vacant O site near the boundary between non-crystalline SiO2 and non-crystalline InGaZnO4 (model 2), z = 4.4 Å into a-SiO2 (z = 0 at interface 2), bonding neighbors: 2 Si / HISS (remark: one site in one model; shallow levels aren't counted) / lowest-formation-energy charge state with the Fermi level at the valence band edge of amorphous InGaZnO4 2 e / defect charge state with the Fermi level at the conduction band edge of amorphous InGaZnO4 0.00 e
O_i near the a-Al2O3/a-InGaZnO4 interface, 5.3 Å into the amorphous InGaZnO4 from interface 2, bonded to 1 Ga + 1 O + 1 Zn at charge +2, bonded to 1 Ga + 2 In at charge -2 / HISS (remark: one site in one model; shallow levels aren't counted; the defect moves or rebonds away from this site; its depth differs with its charge) / lowest-formation-energy charge state with the Fermi level at the valence band edge of amorphous InGaZnO4 2 e / defect charge state with the Fermi level at the conduction band edge of amorphous InGaZnO4 -2 e